Calculated properties

At the r2SCAN with HSE06 band edges level, La on Sr's site in BaSr2AlO4F [I4/mcm] (remark: further charges may be stable) shows a unpaired electrons (charge +1) of 0.00 and a unpaired electrons (charge 0) of 1. According to r2SCAN with HSE06 band edges, carbon replacing nitrogen (CN) in ordered MgGe0.5Si0.5N2 [No. 31] (site 4b at 0.24 0.81 0.09) (remark: further charges may be stable) has a unpaired electrons (charge 0) of 1 and a unpaired electrons (charge -1) of 0.00. According to r2SCAN with HSE06 band edges, a zirconium interstitial (Zr_i) in ordered Hf0.5Zr0.5O2 [No. 65] (remark: further charges may be stable) has a unpaired electrons (charge -4) of 0.00. According to r2SCAN with HSE06 band edges, interstitial Cu in Sr(NO3)2 [Pa-3] (remark: further charges may be stable) has a unpaired electrons (charge +2) of 1, a unpaired electrons (charge +1) of 0.00 and a unpaired electrons (charge 0) of 1.